Calculated properties

SevenNet-l3i5 (machine-learned potential) predicts that the (100) Al3V4 surface (#139) (7.8 Å film) has a γ_surf of 2.09 J m⁻².
r2SCAN+D4 predicts that the (010) CdLiCsO2 surface (#2) (11.2 Å film) (remark: doubtful: it includes the strain energy of another functional's geometry) has a γ_surf of 0.65 J m⁻².
PBEsol predicts that the (100) surface of YPd2Zn4 (P42/mnm) (3.7 Å film) has a γ_surf of 1.52 J m⁻².
PBEsol gives the (001) BiRuPb2O6 surface (#14) (8.3 Å film) (remark: not the ground state) a γ_surf of 0.51 J m⁻².
PET-OMAD-S (machine-learned potential) predicts that the (110) NbHf4C2N3 surface (#107) (6.8 Å film) has a γ_surf of 1.58 J m⁻².
EAM (force field) predicts that the (110) tetragonal CuZr2 surface (4.5 Å film) has a γ_surf of 1.26 J m⁻².
HSE06 predicts that the (010) surface of Fe11Si (Cmmm) (5.9 Å film) (remark: doubtful: it includes the strain energy of another functional's geometry) has a γ_surf of 2.27 J m⁻².
PET-OMat-S (machine-learned potential) predicts that the (001) Au4Sc surface (#87) (4.0 Å film) has a γ_surf of 1.15 J m⁻².
HSE06 gives the (11-20) IrNaRb2Br6 surface (#164) (11.0 Å film) a γ_surf of 0.12 J m⁻².
HSE12s gives the (010) Ga2LaSr surface (#11) (8.7 Å film) (remark: doubtful: it includes the strain energy of another functional's geometry) a γ_surf of 0.88 J m⁻².
PBEsol gives the (100) TiHf2Mg3N6 surface (#12) (19.8 Å film) a γ_surf of 1.21 J m⁻².
r²SCAN predicts that the (010) Zn3MgSSe3 surface (#8) (8.0 Å film) has a γ_surf of 0.43 J m⁻².
r2SCAN+SOC predicts that the (001) NaCl-type thorium monocarbide surface (10.6 Å film) has a γ_surf of 0.90 J m⁻².
PBEsol predicts that the (100) Sc6GeTe5 surface (#12) (10.0 Å film) has a γ_surf of 1.00 J m⁻².
SevenNet-0 (machine-learned potential) gives the (010) surface of Ti2W (P21/m) (6.7 Å film) a γ_surf of 2.43 J m⁻².
r²SCAN predicts that the (001) surface of Sr8Ag (I4/mmm) (4.4 Å film) has a γ_surf of 0.37 J m⁻².
r2SCAN+D4+SOC gives the (001) MgBaS2 surface (#59) (9.4 Å film) (remark: doubtful: it includes the strain energy of another functional's geometry) a γ_surf of 0.49 J m⁻².
CHGNet 0.3.0 (machine-learned potential) gives the (010) CuNa2F4 surface (#14) (13.8 Å film) a γ_surf of 0.38 J m⁻².
r²SCAN gives the (001) surface of TaMo3 (P4/nmm) (12.7 Å film) a γ_surf of 4.03 J m⁻².
LDA predicts that the (110) Ti8N3O2 surface (#12) (15.1 Å film) (remark: doubtful: it includes the strain energy of another functional's geometry) has a γ_surf of 2.59 J m⁻².
MACE-MPA-0 (machine-learned potential) gives the (110) PbYb surface (#123) (12.5 Å film) a γ_surf of 0.58 J m⁻².
HSE06 predicts that the (100) dicobalt boride surface (#140) (4.9 Å film) (remark: doubtful: it includes the strain energy of another functional's geometry) has a γ_surf of 2.54 J m⁻².
HSE06 gives the (001) ScSe2 surface (#12) (5.2 Å film) a γ_surf of 0.20 J m⁻².
EAM (force field) predicts that the (10-11) Al6Cu7 surface (#166) (8.3 Å film) has a γ_surf of 1.31 J m⁻².
PBEsol gives the (100) RhCaSiN surface (#129) (7.7 Å film) a γ_surf of 1.47 J m⁻².
PBEsol gives the (10-11) surface of RuRh4 (R-3m) (9.2 Å film) a γ_surf of 2.94 J m⁻².
r²SCAN gives the (101) ScLa4 surface (#139) (7.2 Å film) a γ_surf of 0.92 J m⁻².
r²SCAN predicts that the (100) Sn3RuSr surface (#107) (4.8 Å film) has a γ_surf of 0.79 J m⁻².
HSE06 gives the (010) MoScB2 surface (#38) (9.7 Å film) (remark: doubtful: it includes the strain energy of another functional's geometry) a γ_surf of 3.40 J m⁻².
LDA predicts that the (001) Zn3Y surface (#62) (5.0 Å film) (remark: doubtful: it includes the strain energy of another functional's geometry) has a γ_surf of 1.45 J m⁻².
HSE06 predicts that the (110) SrSb2 surface (#11) (12.7 Å film) (remark: doubtful: it includes the strain energy of another functional's geometry) has a γ_surf of 0.55 J m⁻².
WC predicts that the (110) surface of ZnAl3 (P4/mmm) (4.0 Å film) (remark: doubtful: it includes the strain energy of another functional's geometry) has a γ_surf of 1.07 J m⁻².